Simulation summary

- Ga3AlP2As2 (R3m, rhombohedral), +3% (11-20) biaxial strain, out-of-plane dimension fixed: r²SCAN (remark: without LO-TO splitting) highest-frequency Γ mode without LO–TO splitting 404 1/cm